DFT results

optB88-vdW run on HfSeTaTe3 (Pm), -2% biaxial strain in the (001) plane finished: DOS near EF (about ±0.2 eV) = 0.455 states/eV per atom